Computed values

[B2GP-PLYP-D3(BJ)//ωB97X-D3(BJ)] PbOF + F⁺ + 2e⁻ channel in the electron ionization of gas-phase PbOF2 (remark: not checked against measurements): thermochemical threshold energy at 0 K = 19.55 eV
[CCSD(T)//ωB97X-D3(BJ)] the gas-phase dissociative electron attachment e⁻ + SiH(NHMe) → Si(NHMe)⁻ + H (remark: not checked against measurements; a ground state's spin is unsure): thermochemical threshold energy at 0 K = 3.16 eV